Simulation summary

gas-phase reaction Ti(N(CH3)2)3Cp → Ti(CH3NCH2)(N(CH3)2)Cp + HN(CH3)2
functional: optB88-vdW//PBE0-D3(BJ)
remark: the same calculation in ωB97M-V missed its lab check on main-group barriers; the saddle lies below the separated products
one-step enthalpy of activation, 298 K: 111.0 kJ/mol

dangling bond of Ge3≡Ge• type near the Ge(001)/GeO2 interface, 1.5 Å into the Ge from interface 2, total charge 0, reaction: Ge• + H2 → Ge-H + H
functional: r²SCAN
remark: one path at one site in one model; the released atom ends up bonded, not free; not checked against measurements
E_a (forward): 1.31 eV

Mo(C4H6)⁻ formation through loss of neutral CO in DEA to gaseous Mo(C4H6)(CO), ligand: butadiene
functional: r2SCAN-D4//ωB97X-D3(BJ)
remark: not checked against measurements; a ground state's spin is unsure
thermodynamic threshold energy at 0 K: 1.63 eV

gaseous AsOI, name: iodooxoarsenic
functional: ωB97X-D3(BJ)
distance between As and O: 1.602 Å
distance between As and I: 2.533 Å
I–As–O angle: 107 deg

wurtzite ZnO with Se on 2.08% of the anion sites, stress-free, Zn48O47Se cell
functional: GGA-PBEsol
remark: not checked against measurements; the gap is narrow, which makes responses unsure
squared thickness-mode coupling factor k_t²: 6.8 %

C interstitial at the coincidence-lattice interface between RuAl(110) and Ti(0001), one solute atom per 1.26 nm², matched at 10:18 surface cells, rotated by 5.3°, Ti strained by -2.2% and -4.2%
functional: r²SCAN
remark: not checked against measurements; an idealized interface, with no sites tried inside the Ti; a lower, rearranged form isn't counted; the conductor would break within itself first
free-surface segregation energy from an interstitial site in bulk RuAl (negative if bound) (solute on the Ti fracture surface): -1.50 eV

reaction Al(Me-amd)(CH3)2* → Al(Me-amd)(CH3)* + CH3* on Co(0001), Me-amd: N,N'-dimethylacetamidinate
functional: rev-vdW-DF2
remark: this method missed its lab check; an earlier saddle may be higher; only an estimate, as no saddle converged
forward barrier E_a,fwd, referenced to the adsorbed reactant: 0.35 eV
apparent activation energy relative to the gas-phase reactant: -1.31 eV

gaseous Mo(NtBu)2(NH2)2⁺, doublet, cation of: diamidobis(tert-butylimido)molybdenum
functional: ωB97X-D3(BJ)
Mo partial atomic charge (Hirshfeld): 0.86 e
Hirshfeld charge on each tert-butylimido ligand: 0.11 e
Hirshfeld charge per amido ligand: -0.04 e
Hirshfeld N_α − N_β for the Mo atom: -0.23
Hirshfeld spin population on each tert-butylimido ligand: 0.60
Hirshfeld spin population per amido ligand: 0.00

a-HfO2 with 6.7 F/nm², reaction HfBr* + F* + HBr(g) → HfBr2* + HF(g) at a top Hf atom (originally bonded to 5 F and 1 O), 1.19 nm² cell
functional: rev-vdW-DF2//r2SCAN+rVV10
remark: not checked against measurements; a state may be metastable; one patch of a glass that a learned potential made; the surface is metastable, as it has a lower form
reaction energy of the ligand uptake step: 0.33 eV

vacancy-compensated Ga-doped Pca2₁ Hf0.5Zr0.5O2, Ga on 6.25% of cation sites and vacancies on 1.56% of O sites, stress-free, one quasi-random Hf15Zr15Ga2O63 cell, uniform polarization reversal with oxygen crossing the cation planes, through Pbcm
functional: GGA-PBEsol
remark: the same calculation in r2SCAN+rVV10 missed its lab check; real films switch at far lower fields
intrinsic coercive field from max. dE/dP along the path, forward switching: 16.3 MV/cm
intrinsic switching field from the maximum slope of the energy path, backward: 14.9 MV/cm

gas-phase dissociative ionization e⁻ + SiEtCl3 → SiCl3⁺ + C2H5 + 2 e⁻
functional: CCSD(T)//ωB97X-D3(BJ)
remark: not checked against measurements
thermodynamic threshold energy at 0 K: 11.73 eV

Si on C's site near the interface of SiO2 on the polar faces of 4H-SiC, 3.0 Å into the 4H-SiC from interface 2, the C face, (000-1), of 4H-SiC against SiO2, at a site bonded to 4 Si
functional: HISS
remark: one site in one model; includes a wider rearrangement of the stack; the same calculation in HSE06 missed its lab check
U_eff (q = +1): 0.41 eV

aluminum (Fm-3m, #225), in tension along [100], other stresses relaxed
functional: r²SCAN
d(Al–Al) (most elongated Al–Al bond, tensile strain ε = 0%): 2.820 Å
d(Al–Al) (most elongated Al–Al bond, tensile strain ε = 1%): 2.830 Å
d(Al–Al) (most elongated Al–Al bond, tensile strain ε = 2.5%): 2.845 Å
d(Al–Al) (most elongated Al–Al bond, tensile strain ε = 5%): 2.873 Å
d(Al–Al) (most elongated Al–Al bond, tensile strain ε = 7.5%): 2.902 Å
d(Al–Al) (most elongated Al–Al bond, tensile strain ε = 10%): 2.933 Å

silicon nitride (P63/m, #176), β-Si3N4-type structure, in tension along [10-11], other stresses relaxed
functional: r²SCAN
Young's modulus E in the linear elastic regime: 332 GPa

dissociation of adsorbed CH2N into adsorbed HCN and H on W(110)
functional: harmonic transition-state theory on optB88-vdW//rev-vdW-DF2
remark: the same calculation in rev-vdW-DF2 missed its lab check on barriers
base-10 logarithm of the forward reaction rate constant in s⁻¹ at 200 °C: 9.3
base-10 logarithm of the forward reaction rate constant in s⁻¹ at 300 °C: 10.0
base-10 logarithm of the forward reaction rate constant in s⁻¹ at 400 °C: 10.5
log10 of the site-normalized backward rate constant in s⁻¹ at unit coverages, 300 °C: 2.6

copper (Fm-3m, #225), Hf_Cu at the ISF on the (111) plane
functional: r²SCAN
QTAIM charge of Hf in the site adjacent to the fault plane: 1.56 e
shortest interatomic distance from Hf at the site adjacent to the fault plane (closest site): 2.61 Å
net atomic charge of Hf from Bader analysis, far from the fault: 1.55 e
Hf nearest-neighbour distance far from the fault plane: 2.608 Å
V_rel (far from the fault): 10.9 Å^3

slab model of the orthorhombic Pca21 Hf0.5Zr0.5O2 (111) surface (free-standing, 5 cation layers), polar axis c, Hf and Zr in alternate planes, with 2 × (F⁻ added on the positive face and O replaced by F on the negative face) per 45 Å² cell
functional: one-shot HSE06 on r2SCAN+rVV10 orbitals and geometries
remark: not checked against measurements; it may have no barrier to the lower form; only metastable; the k-mesh can miss a band edge
ionization energy (IE) of the surface toward which the polarization points: 7.37 eV
ionisation potential at the negatively polarised face: 7.25 eV
EA of the positively polarized surface: 2.03 eV
electron affinity (EA) on the face with negative polarisation charge: 1.90 eV
calculated E_gap (counting any surface states): 5.34 eV

bare monoclinic ZrO2(-111), surface Zr atom (bonded to 7 O; 1.4 Å below the surface's top heavy atom; one of 3 alike)
functional: HSE06 ΔSCF on r2SCAN+rVV10 geometries
remark: its lab check passed, but had no case like this; less sure for a transition metal in a compound
XPS chemical shift of Zr 3d5/2 from the substrate component: -0.25 eV

model 2 of the a-SiO2/a-InGaZnO4 interface with a nearby oxygen vacancy, 6.4 Å into the amorphous InGaZnO4 from interface 2, total charge +1, reaction: H in the O vacancy → the vacancy + H on a nearby anion
functional: HISS + transition-state theory with a kT/h prefactor
remark: one path at one site in one model; not checked against measurements
log10 of the ZPE-corrected forward rate constant in s⁻¹ at 125 °C: -14.3
log10 of the ZPE-corrected forward rate constant in s⁻¹ at 400 °C: -2.9
log10 of the reverse-reaction rate per second with zero-point vibrational energy correction, 125 °C: -4.8
log10 of the reverse-reaction rate per second with zero-point vibrational energy correction, 400 °C: 2.6

hydroxylated α-cristobalite SiO2(101) (4.9 OH/nm², single silanols), etch step (*O)2Si(OH)2 + H2O(g) + NH3(g) → (*O)Si(OH)3 + *OH + NH3(g) (H2O breaking the Si-O back bond, with NH3 as the proton's relay; once the site has reacted with 1 H2O), 1.63 nm² cell
functional: rev-vdW-DF2//r2SCAN+rVV10
remark: not checked against measurements
pre-reaction coadsorption energy of the two molecules (negative values indicate binding): -1.31 eV
energy of the separated products relative to the separated reactants: -0.08 eV
rxn energy (sep. reactants → sep. products, best site found): -0.31 eV
energy of reaction from infinitely separated reactants to surface-bound products prior to desorption: -0.84 eV

MgO (Fm-3m), Ti on Mg's site, in its lowest form at each charge
functional: HSE06
remark: the supercell may bias an open shell's anisotropy; a doubtful electronic state; not checked against measurements
(+1/0) charge transition level above the VBM at -1.5% hydrostatic volume change: 4.974 eV
(+1/0) charge transition level above the VBM at +1.5% hydrostatic volume change: 4.922 eV
charge transition level ε(+1/0) relative to the VBM at -2% biaxial strain in the (001) plane, most favorable defect orientation: 4.933 eV
charge transition level ε(+1/0) relative to the VBM at +2% biaxial strain in the (001) plane, most favorable defect orientation: 4.907 eV
ε(+1/0) − E_VBM for the lowest-energy orientation under [110] uniaxial stress at -1% strain: 4.928 eV
ε(+1/0) − E_VBM for the lowest-energy orientation under [110] uniaxial stress at +1% strain: 4.901 eV

Si-O hydrolysis of Si(OH)3-OTi(OH)3 (Ti silicate cluster) aided by H3PO4(aq), 3 further explicit waters, etchant at 1 mol/L, associative path
functional: r2SCAN-D4/SMD//B3LYP-D4
remark: this method missed its lab check; in ωB97M-V/SMD it lies below a neighboring minimum, so is no barrier from that side; includes the metal's uptake of water; the metal may hold too few waters; forms with a further bridge, which can be much lower, were left out
ΔG‡(TS1) vs. separated reactants (Si–O formation, 25 °C): 47.8 kJ/mol

a-Ga2O3, O atom (bonded to 3 Ga at 1.82 to 1.95 Å), defect-free, quenched sample 3
functional: r2SCAN with semicore states
remark: such values missed their lab check; a learned potential made the glass
¹⁷O QCC (C_Q): 3.38 MHz

Si(100)-(2×1), with one F on each dimer atom, etch step (*Si)SiF3 + *Si-F → *Si + *Si + SiF4(g) (SiF4 leaving, with a neighbour's F; once the site has reacted with 2 F2), 1.18 nm² cell
functional: r2SCAN+rVV10
remark: not checked against measurements
surface reaction energy before product desorption: 0.49 eV

BPbSc3 (Pm-3m, #221), r2SCAN structure
functional: LAK
mean Fermi velocity v_F: 2.64 ×10⁵ m/s

gaseous SiH3(dmae), name: (2-dimethylaminoethoxy)silane
functional: B2GP-PLYP-D3(BJ)//ωB97X-D3(BJ)
remark: not checked against measurements
vertical ionization energy: 8.75 eV
adiabatic ionization energy (AIE) including structural rearrangement of the cation: 7.50 eV

reaction Rh(MeCp)(chd)* + O* → Rh(cyclo[CH2CHCHCHCHCH])(MeCp)* + OH* on Rh(211), chd: 1,3-cyclohexadiene
functional: RPBE//rev-vdW-DF2
remark: this method puts whole depositions too far uphill; a bond is so stretched that an adsorbate may be little more than its pieces
ΔE of reaction with adsorbates at infinite separation: -2.23 eV

wurtzite ZnO (P63mc), vacancy of O next to a vacancy of O, charge +1, spin 1/2, about C1 symmetry
functional: DD-PBE0 on HSE06 geometries
remark: this charge is never the stable one
N↑ − N↓ summed over all O atoms: 0.31 electrons
N↑ − N↓ summed over all Zn atoms: 0.69 electrons

the gas-phase reaction [CdH2]2 → 2 CdH2
functional: ωB97M(2)//PBE0-D3(BJ)
remark: not checked against measurements; the dimer is a loose pair
dissociation enthalpy ΔH at 298 K: 26.6 kJ/mol

3C-silicon carbide, Li dopant on a C site, charge +3, Li relaxed off the site, like an interstitial beside a vacancy, no free-carrier scattering
functional: r2SCAN + T-matrix and Boltzmann transport
remark: this method missed its lab check on dopants that give free carriers; the defect's scattering is probably a little low; may not be converged in the phonon mesh
κ_lat(300 K) at a defect concentration of 1×10¹⁷ cm⁻³: 503 W/m-K
phononic thermal conductivity at 300 K with 1 × 10¹⁸ defects per cubic centimeter: 486 W/m-K
lattice thermal conductivity κ_l (300 K, 1e19 defects/cm³): 391 W/m-K
phononic thermal conductivity at 300 K with 1 × 10²⁰ defects per cubic centimeter: 217 W/m-K

bare TiSi2(001) in the C54 phase, reaction HfCp2Me2 → C12H15Hf* + H* (by C-H scission; HfCp2Me2 = bis(cyclopentadienyl)dimethylhafnium), 1.57 nm² cell
functional: optB88-vdW//r2SCAN+rVV10
remark: r2SCAN+rVV10 missed its lab check on barriers; a lower, reacted state exists; the slab has a lower form
activation barrier from the adsorbed state: 0.65 eV

a-InGaZnO4, O atom (bonded to 1 In, 1 Ga and 1 Zn; to 1 In, 1 Ga and 2 Zn without the defect; 3.66 Å from the defect) at an O vacancy (charge +2; the missing O was bonded to 1 Ga and 2 Zn; nearest metals Zn at 1.9 Å, Ga at 2.1 Å, Zn at 2.6 Å, Zn at 2.8 Å and Zn at 3.3 Å)
functional: HSE06 on r2SCAN geometries
remark: such values missed their lab check; a learned potential made the glass
¹⁷O QCC (C_Q): 3.65 MHz